First-principles data

Q: What does DFT-r2SCAN give for CaMnN (P42/mmc)?
A: The ΔHf is -0.80 eV/atom.

Task: estimate the DFT-r2SCAN result for MgGe2Se3 (P-3m1).
Answer: crystallographic density Dx 5.13 g/cc, formation energy with respect to competing phases 116 meV atom⁻¹ and atomization energy per atom 3.38 eV/atom

Experimentally, PbI2 (hexagonal, P-3m1) has a band gap of 2.3 eV (300 K, direct).
Task: estimate the DFT-PBE result for lead diiodide (Pbcn).
Answer: theoretical energy gap 2.17 eV

Task: estimate the r²SCAN+rVV10, harmonic result for TlCuS (P4/nmm).
Answer: softest optical mode frequency at the Γ point (r2SCAN, negative for an unstable mode) 34 cm^-1, r2SCAN frequency of the highest-lying Γ phonon before the LO-TO correction 274 cm^-1, lowest r2SCAN vibrational frequency among modes that double the unit cell (negative for an imaginary mode) 19 cm^-1, r2SCAN most negative phonon frequency (0 if no imaginary modes) 0 cm^-1, highest frequency in the r²SCAN phonon dispersion 274 cm^-1 and phonon DOS centroid (r2SCAN) 112 cm^-1

Task: estimate the DFT-r2SCAN result for Li2MgSn (F-43m).
Answer: modulus of rigidity 31 GPa and modulus of elasticity in tension 73 GPa

Task: estimate the DFT-r2SCAN result for Cu3Ag2AuSi (R-3m).
Answer: V/N 14.7 Å^3/atom

Q: What does DFT-r2SCAN give for K2CoH7 (Pmm2) (no spin)?
A: The ΔHf is -0.20 eV/atom.

Task: estimate the DFT-r2SCAN result for CsRu(PO4)2 (P-3m1).
Answer: V/N 16.7 Å^3/atom

Task: estimate the r²SCAN+rVV10 result for Ca2CdS3 (Immm).
Answer: V/N 21.9 Å^3/atom

Task: estimate the DFT-r2SCAN result for scandium sesquichloride (Pbam).
Answer: ΔHf -2.04 eV/atom

Task: estimate the DFT-r2SCAN result for Ba6V2W2O17 (P63/mmc).
Answer: V/N 15.4 Å^3/atom

Q: What does PBEsol against the same mixture give for BaZn2 (Imma) (compare: mixture)?
A: The energy above the competing phase assemblage at the GGA-PBEsol level is 12 meV atom⁻¹.